First-principles data

[PBEsol] CaLaZnCu (P3m1) (remark: doubtful): mean Fermi velocity = 2.400 10⁵ m/s, Drude plasma energy (in the basal plane) = 2.081 eV
[r²SCAN] In8SnPb (C2/m): volume = 27.0 Å³/atom